Computed values

Within optPBE-vdW, a (001)-oriented surface of tetragonal Ni8Al (space group I4/mmm, tetragonal) (3.5 Å slab) is found to have a computed energy band gap of 0.00 eV. Mg3Pd4Sb (space group C2/m) was studied in PBEsol, where its average volume per atom equals 16.1 Å³ per atom. Within rev-vdW-DF2, the neutral Ru_Ti defect (next to 1 Al, 8 Ru and 5 Ti) in monoclinic Ti5Ru8Al3 (space group P2/m, monoclinic) (32-atom host supercell, chemical potentials taken from the elemental phases) (remark: doubtful: it includes the strain energy of another functional's geometry) is found to have a formation enthalpy of 2.66 eV. Within PBEsol, a (101)-oriented surface of tetragonal W3RuIr2 (space group P4/mmm, tetragonal) (8.0 Å slab) is found to have a work function of 4.71 eV. A (010) film of CrPt5 (film thickness ~12 Å) was studied in PBEsol+SOC, where its net spin moment equals 0.41 μB/atom. A (001) film of YScSb2 (≈8-Å-thick layer, film plane {110} in the underlying cubic frame, outermost Sb exchanged for Bi) was studied in WC+SOC, where its near-Fermi-level density of states (DOS, window half-width ≈ 0.2 eV) equals 0.431 states/eV per atom. HfPt2Cu (space group I4/mmm) was studied in MS-B86bl (remark: doubtful: it includes the strain energy of another functional's geometry), where its heat of formation equals -0.92 eV/atom. The neutral Pt_i defect in tetragonal Sr2Ir3PtGa4 (space group P-4m2, tetragonal) (30-atom host supercell) was studied in PBEsol, where its near-Fermi-level density of states (DOS, window half-width ≈ 0.4 eV) equals 0.374 states/eV per atom. Within r²SCAN, the (010) surface of La3Al2Sn2 (space group Immm) (11.4 Å film) is found to have a computed energy band gap of 0.00 eV. Within r2SCAN+rVV10, tetragonal Ta2MoMnRu2 (space group I4mm, tetragonal) is found to have a near-Fermi-level density of states (DOS, window half-width ≈ 0.4 eV) of 0.732 states/eV per atom. Within MACE-MPA-0 (machine-learned potential), the neutral V_S defect (site 2 of 4) in triclinic LiMoS2 (space group P-1, triclinic) (32-atom host supercell, chemical potentials taken from the elemental phases) is found to have a formation enthalpy of 3.09 eV. A (110)-oriented surface of monoclinic ordered NaCl0.8Br0.2 (space group C2/m, monoclinic) (3.8 Å slab) was studied in HSE06, where its conduction band minimum below the vacuum level equals 2.07 eV. Within HSE06+D3, a sheet of HfZrSSe3 (space group Cm) (3 layers) is found to have a mean NN distance of 2.600 Å, a thickness t measured between outermost atomic centres of 15.76 Å and an average interlayer spacing of 6.301 Å. The Zr_Hf defect in tetragonal ordered Hf0.5Ti1.5NbN3 (space group P4/mmm, tetragonal) (sublattice concentration 1/4) was studied in r2SCAN+SOC, where its near-Fermi-level density of states (DOS, window half-width ≈ 0.4 eV) equals 0.411 states/eV per atom. Within PBEsol, the neutral V_Zr defect (site 2 of 4) in trigonal HfZr4NbN6 (space group P3m1, trigonal) (36-atom host supercell, chemical potentials taken from the elemental phases) is found to have a formation enthalpy of 3.32 eV. Within r²SCAN, the neutral V_Pd defect (11-fold site) in hexagonal SrPd6Sb4 (space group P-6m2, hexagonal) (33-atom host supercell, chemical potentials taken from the elemental phases) is found to have a formation enthalpy of 0.99 eV. Within PBEsol+SOC, the (110) surface of IrRhCoAl3 (space group P4mm) (4.2 Å film) is found to have a largest local magnetic moment (spin contribution) of 0.944 Bohr magnetons and a largest magnitude of the atomic orbital moment μL of 0.116 Bohr magnetons. The N_B defect in hexagonal YRh3B2 (space group P6/mmm, hexagonal) (sublattice concentration 1/12) was studied in r²SCAN, where its substitution energy equals 2.34 eV. A (100)-oriented surface of orthorhombic SrCaZnP2 (space group Cmc21, orthorhombic) (8.2 Å slab) was studied in LDA, where its E_vac − E_VBM equals 3.93 eV. Within LDA, the neutral V_K defect in trigonal K2AgCoH6 (space group P-3m1, trigonal) (30-atom host supercell) is found to have a net spin magnetic moment per cell of 1 Bohr magnetons and a largest local magnetic moment (spin contribution) of 0.329 Bohr magnetons. The (010) surface of La2Cu2O5 (space group Pbam) (5.2 Å film) was studied in PBEsol (remark: doubtful), where its work function equals 4.27 eV. The neutral V_La defect in monoclinic LaSe2 (space group C2/m, monoclinic) (selenium-rich, 24 atoms/cell) was studied in PBEsol+D3(BJ) (remark: doubtful: it includes the strain energy of another functional's geometry), where its formation enthalpy equals 3.23 eV. Within HSE06, the (010) surface of KAuCdS2 (space group P2/c) (5.3 Å film) is found to have a computed energy band gap of 2.98 eV. tetragonal TaNbSn (space group I4mm, tetragonal) was studied in PET-MAD-S 1.6 (machine-learned potential), where its heat of formation equals -0.07 eV/atom. The Zn_Pt defect (next to 12 Cu) in orthorhombic Pt3AgCu8 (space group Pmmm, orthorhombic) (sublattice concentration 1/12) was studied in r2SCAN+rVV10, where its substitution energy equals 0.05 eV. Ti2Au3 (space group P4/nmm) was studied in PBEsol, where its near-Fermi-level density of states (DOS, window half-width ≈ 0.2 eV) equals 0.577 states/eV per atom, its spin polarization around the Fermi energy equals 17.68 %, its G_Hill equals 58.13 GPa, its isotropic Young's modulus in the Voigt–Reuss–Hill (VRH) scheme equals 156.6 GPa, its elastic stiffness constant C11 equals 197.7 GPa and its elastic stiffness constant C12 equals 171.9 GPa. A (11-20)-oriented surface of rhombohedral NaZrS2 (space group R-3m, rhombohedral) (9.1 Å slab) was studied in r²SCAN, where its near-Fermi-level density of states (DOS, window half-width ≈ 0.2 eV) equals 0.254 states/eV per atom. Within PBEsol, a neutral Ti-on-Al antisite in Ti3Cu2Al (space group P4/mmm) (24-atom cell, from the pure elements) is found to have a formation enthalpy of 0.94 eV. A (100)-oriented surface of orthorhombic ordered Cd0.4Zn0.6S0.4Se0.6 (space group Imm2, orthorhombic) (4.0 Å slab) was studied in HSE06, where its γ_surf equals 0.28 J/m^2. A neutral Sb vacancy (site 1 of 3) in Ba2Pd3AgSb4 (space group P-4m2) (30-atom cell) was studied in HSE06, where its near-Fermi-level density of states (DOS, window half-width ≈ 0.4 eV) equals 0.380 states/eV per atom. Within PBEsol, tetragonal NaLiSeO4 (space group I-4, tetragonal) is found to have a B0 of 33 GPa. Within r²SCAN, a neutral Ca-on-Sr antisite in SrCaCuGe2Si (space group Fmmm) (24-atom cell) is found to have a near-Fermi-level density of states (DOS, window half-width ≈ 0.4 eV) of 0.209 states/eV per atom.